Calculated properties

Compound & Case & Functional & Remark & Result \\
\hline
a shorted capacitor of polar (Pca21) ZrO2 (111) between Ru(0001) electrodes & 6 cation planes thick, hcp Ru strained to fit the film, abrupt single-domain model, polarization counted from cubic fluorite, polarized from bottom to top, with one O vacancy just above cation plane 1 from the bottom (by its place in the cubic fluorite), on a site that is threefold in the bulk, one per 46 Å², neutral cell, planes counted from the interface that the polarization points away from & r2SCAN+rVV10 & not checked against measurements; the vacancy moved to another sort of site, and these values are for that one & layer-averaged cation Bader charge (cation layer 1) 2.50 e; layer-averaged cation Bader charge (cation layer 2) 2.68 e; layer-averaged cation Bader charge (cation layer 3) 2.68 e; layer-averaged cation Bader charge (cation layer 4) 2.68 e; layer-averaged cation Bader charge (cation layer 5) 2.68 e; layer-averaged cation Bader charge (cation layer 6) 2.52 e \\
a shorted capacitor of tetragonal (P4mm) BaTiO3 (001) between Pt(001) electrodes & 17 cation planes thick, ending in BaO, fcc Pt strained to fit the film, abrupt single-domain model, with Pb in place of all the outermost cations at its top interface, polarized away from the top interface, planes counted from the interface that the polarization points away from & r2SCAN+rVV10 & not checked against measurements & layer-averaged cation Bader charge (cation layer 1) 1.36 e; layer-averaged cation Bader charge (cation layer 2) 2.29 e; layer-averaged cation Bader charge (cation layer 3) 1.56 e; layer-averaged cation Bader charge (cation layer 4) 2.28 e; layer-averaged cation Bader charge (cation layer 5) 1.56 e; layer-averaged cation Bader charge (cation layer 6) 2.28 e \\
a shorted capacitor of monoclinic (P21/c) Hf0.5Zr0.5O2 (001) between O-ended RuO2(100) electrodes & 8 cation planes thick, ordered alloy, clamped to the polar phase's lattice, twofold axis a along the polar phase's long axis, rutile RuO2 strained to fit the film, abrupt single-domain model, planes counted from an interface, mean of both sides & r2SCAN+rVV10 & not checked against measurements & layer-averaged cation Bader charge (cation layer 1) 2.63 e; layer-averaged cation Bader charge (cation layer 2) 2.66 e; layer-averaged cation Bader charge (cation layer 3) 2.66 e; layer-averaged cation Bader charge (cation layer 4) 2.66 e \\
a shorted capacitor of wurtzite Al0.86B0.14N (0001) between Ru(0001) electrodes & 8 cation planes thick, ordered alloy with zigzag chains of the rarer cation, hcp Ru strained to fit the film, single domain, planes counted from the interface that the polarization points away from & r2SCAN+rVV10 & not checked against measurements; an interface reacted & layer-averaged cation Bader charge (cation layer 1) 2.36 e; layer-averaged cation Bader charge (cation layer 2) 2.36 e; layer-averaged cation Bader charge (cation layer 3) 2.36 e; layer-averaged cation Bader charge (cation layer 4) 2.36 e; layer-averaged cation Bader charge (cation layer 5) 2.36 e; layer-averaged cation Bader charge (cation layer 6) 2.36 e \\
zero-bias MIM junction of FE Hf$_{0.5}$Zr$_{0.5}$O$_2$(001) (Pca2_1) with Mo(110) on both sides & 8 cation planes thick, ordered alloy, bcc Mo strained to fit the film, abrupt single-domain model, polarization counted from cubic fluorite, with Nb in place of the metal of the electrode's first plane at its top interface, polarized toward the top interface, planes counted from the interface that the polarization points away from & r2SCAN+rVV10 & not checked against measurements & layer-averaged cation Bader charge (cation layer 1) 2.44 e; layer-averaged cation Bader charge (cation layer 2) 2.67 e; layer-averaged cation Bader charge (cation layer 3) 2.67 e; layer-averaged cation Bader charge (cation layer 4) 2.67 e; layer-averaged cation Bader charge (cation layer 5) 2.67 e; layer-averaged cation Bader charge (cation layer 6) 2.67 e \\